{"formula": "ZnBe2Se3", "sg": "#9", "xc": "strained cells' stresses (r2SCAN)", "longitudinal modulus CL as entered in AMSET [GPa]": 135}
{"formula": "zinc-blende gallium monoarsenide", "xc": "strained cells' stresses (r2SCAN)", "longitudinal modulus CL as entered in AMSET [GPa]": 136}